DFT results

- In-Ga-O in the amorphous phase (In:Ga at. ratio 1:5), Ga atom (bonded to 5 O; 2.48 Å from the defect) at interstitial H (charge +1; as a hydroxyl; nearest metals Ga at 2.5 Å, Ga at 2.6 Å, In at 2.8 Å, Ga at 2.8 Å and Ga at 2.8 Å): LAK on r2SCAN geometries (remark: such values missed their lab check; a learned potential made the glass; includes a lasting rearrangement of the glass) quadrupole coupling C_Q of ⁷¹Ga -15.0 MHz
- amorphous In-Ga-Zn oxide (In:Ga:Zn = 2:3:1), Ga atom (neighbours O at 1.83, 1.86 and 1.89 Å; H at 1.62 Å; nearest metal Ga at 2.81 Å; 1.62 Å from the defect) at an O vacancy with one H 3.4 Å away (charge -1; as H on metal; the missing O was bonded to 2 In, 1 Ga and 1 Zn; the metals nearest to the vacant site are In at 1.5 Å, In at 1.8 Å, In at 2.6 Å, In at 2.8 Å and Ga at 3.4 Å): r2SCAN (remark: such values missed their lab check; a learned potential made the glass; metals trap two of the electrons, and in HSE06 such forms are almost never as stable as charge +1) quadrupole coupling C_Q of ⁷¹Ga 15.2 MHz, field-gradient asymmetry η 0.76
- Ga-Zn-O in the amorphous phase (Ga:Zn at. ratio 1:1), Ga atom (bonded to 5 O; 3.26 Å from the defect) at interstitial H (charge -1; as H on metal; nearest metals Zn at 1.7 Å, Zn at 1.7 Å, Zn at 3.2 Å, Ga at 3.3 Å and Ga at 3.3 Å): LAK on r2SCAN geometries (remark: such values missed their lab check; a learned potential made the glass; usually not the lowest form at this charge) quadrupole coupling C_Q of ⁷¹Ga -13.7 MHz
- Ga-Zn-O in the amorphous phase (Ga:Zn at. ratio 5:1), Ga atom (bonded to 4 O at 1.80 to 1.89 Å) (the lower in coupling of 2 such), quenched structure 4, no defects: LAK on r2SCAN geometries (remark: such values missed their lab check; a learned potential made the glass) quadrupole coupling C_Q of ⁷¹Ga 13.4 MHz
- amorphous In-Ga oxide (In:Ga = 1:2), Ga atom (bonded to 5 O; 3.69 Å from the defect) at an O vacancy (charge 0; the missing O was bonded to 2 In and 1 Ga; nearest metals Ga at 1.6 Å, In at 1.7 Å, In at 2.7 Å, In at 2.9 Å and Ga at 3.4 Å): LAK on r2SCAN geometries (remark: such values missed their lab check; a learned potential made the glass; the sign means little, as η is near 1) quadrupole coupling C_Q of ⁷¹Ga 23.3 MHz
- amorphous Ga2O3, Ga atom (bonded to 5 O at 1.89 to 2.16 Å) (the lower in coupling of 2 such), defect-free, quenched sample 6: LAK on r2SCAN geometries (remark: such values missed their lab check; a learned potential made the glass) quadrupole coupling C_Q of ⁷¹Ga -17.8 MHz
- Ga-Zn-O in the amorphous phase (Ga:Zn at. ratio 2:1), Ga atom (bonded to 4 O; 4.00 Å from the defect) at interstitial H (charge -1; as H on metal; nearest metals Zn at 1.6 Å, Ga at 1.9 Å, Ga at 2.9 Å, Ga at 2.9 Å and Ga at 3.0 Å): r2SCAN (remark: such values missed their lab check; a learned potential made the glass; usually not the lowest form at this charge) quadrupole coupling C_Q of ⁷¹Ga 20.5 MHz, field-gradient asymmetry η 0.26
- amorphous In-Ga-Zn oxide (In:Ga:Zn = 1:4:1), Ga atom (bonded to 4 O; to 5 O without the defect; 3.47 Å from the defect) at interstitial H (charge -1; as a hydroxyl; nearest metals Ga at 2.4 Å, Ga at 2.6 Å, Zn at 2.7 Å, Ga at 2.8 Å and In at 3.0 Å): r2SCAN (remark: such values missed their lab check; a learned potential made the glass; it may ionize in a larger cell; metals trap two of the electrons, and in HSE06 such forms are almost never as stable as charge +1) quadrupole coupling C_Q of ⁷¹Ga 22.2 MHz, field-gradient asymmetry η 0.82
- In-Ga-O in the amorphous phase (In:Ga at. ratio 2:1), Ga atom (bonded to 5 O; 3.71 Å from the defect) at an O vacancy holding one H (charge +1; as H on metal; the missing O was bonded to 2 In and 2 Ga; nearest metals Ga at 2.0 Å, In at 2.0 Å, In at 2.2 Å, Ga at 2.5 Å and Ga at 3.7 Å): r2SCAN (remark: such values missed their lab check; a learned potential made the glass) quadrupole coupling C_Q of ⁷¹Ga 11.5 MHz, field-gradient asymmetry η 0.37
- In-Ga-O in the amorphous phase (In:Ga at. ratio 1:1), Ga atom (bonded to 4 O; 3.31 Å from the defect) at an O vacancy holding two H (charge 0; as two H on metals; the missing O was bonded to 2 In and 2 Ga; nearest metals Ga at 2.2 Å, Ga at 2.2 Å, In at 2.3 Å, In at 2.8 Å and In at 3.4 Å): r2SCAN (remark: such values missed their lab check; a learned potential made the glass) quadrupole coupling C_Q of ⁷¹Ga -18.9 MHz, field-gradient asymmetry η 0.62
- amorphous multicomponent oxide with In, Ga and Zn cations in a mole ratio of 1:2:1, Ga atom (bonded to 4 O; 3.28 Å from the defect) at interstitial H (charge -1; as a hydroxyl; nearest metals In at 2.7 Å, In at 2.9 Å, Ga at 3.1 Å, Ga at 3.2 Å and In at 3.2 Å): LAK on r2SCAN geometries (remark: such values missed their lab check; a learned potential made the glass; metals trap two of the electrons, and in HSE06 such forms are almost never as stable as charge +1; includes a lasting rearrangement of the glass) quadrupole coupling C_Q of ⁷¹Ga 5.2 MHz